AlBCuN4P(110) surface [#82]
functional: r2SCAN
remark: may be polar
surface energy: 2.22 J/m2

Fe7Mo2Ti4(11-23) surface [#166]
functional: r2SCAN
surface energy: 2.69 J/m2

nickeline (AsNi), (10-10) surface, nonmagnetic calculation
functional: r2SCAN
surface energy: 0.90 J/m2

CoFeP(11-21) surface [#189]
functional: r2SCAN
surface energy: 1.64 J/m2

tetragonal BaFe2As2 [I4/mmm], (103) surface
functional: PBEsol
surface energy: 0.92 J/m2

AuRe3Se4(102) surface [#2]
functional: r2SCAN+rVV10
surface energy: 0.53 J/m2

F3IMn2(201) surface [#5]
functional: r2SCAN+U
surface energy: 0.22 J/m2

Co4Mn4Ni(11-20) surface [#164]
functional: r2SCAN
surface energy: 1.85 J/m2

BaGd2O4 [Pnma], (001) surface
functional: r2SCAN
surface energy: 0.85 J/m2

AlFe7(021) surface [#12]
functional: r2SCAN
surface energy: 2.56 J/m2

Nb3Ni2Si3 [Cmcm], (010) surface, no spin
functional: r2SCAN
surface energy: 2.55 J/m2

Cs5Ge2TeS6 [C2/m], (11-3) surface
functional: r2SCAN
surface energy: 0.13 J/m2

GeMnTi(11-21) surface [#189]
functional: r2SCAN
surface energy: 1.69 J/m2

Y2O2Se [I4/mmm], (001) surface
functional: r2SCAN+rVV10
remark: may be polar
surface energy: 2.34 J/m2

L10 FePd(101) surface
functional: r2SCAN
surface energy: 1.79 J/m2

Nb8Mn12Be3Zn [P2/m], (11-1) surface, no spin
functional: PBEsol
surface energy: 3.24 J/m2

O6TiZr2(101) surface [#2]
functional: r2SCAN
surface energy: 0.82 J/m2

Fe5B2P [I4/mcm], (001) surface
functional: r2SCAN
surface energy: 1.78 J/m2

CoPd3As2 [P-62m], (10-11) surface, no spin
functional: r2SCAN
surface energy: 1.00 J/m2

Se3SiSn(100) surface [#72]
functional: r2SCAN+rVV10
surface energy: 0.11 J/m2

Rh2S3 [R-3c], (11-26) surface
functional: r2SCAN
surface energy: 1.15 J/m2

As2LaMn2Te2Y(110) surface [#25]
functional: r2SCAN+rVV10
surface energy: 1.16 J/m2

Cs2F3Mo3NaO9(02-21) surface [#146]
functional: r2SCAN+rVV10
surface energy: 0.52 J/m2

O2Ti(111) surface [#224]
functional: r2SCAN
surface energy: 0.30 J/m2
experimental value: O2Ti (rutile, P42/mnm): mean surface energy 2.2 J/m² (anhydrous surface)

O6OsPb2Sc(011) surface [#46]
functional: r2SCAN
surface energy: 0.65 J/m2

AcLaMnNdO3PTe(001) surface [#129]
functional: r2SCAN
surface energy: 0.74 J/m2

ordered AuGa1.5Al0.5(311) surface [#20]
functional: r2SCAN
surface energy: 0.90 J/m2

Co2Ga3(11-20) surface [#164]
functional: r2SCAN
surface energy: 1.40 J/m2

FeV(112) surface [#140]
functional: PBEsol
remark: perhaps lowered by a distortion
surface energy: 2.58 J/m2

NaPRa(11-21) surface [#189]
functional: r2SCAN
remark: may be polar
surface energy: 0.56 J/m2

ordered CdTe0.5Se0.5(001) surface [#115]
functional: r2SCAN+rVV10
surface energy: 0.50 J/m2

Al2SiO5 [Cmc21], (021) surface
functional: r2SCAN
surface energy: 1.52 J/m2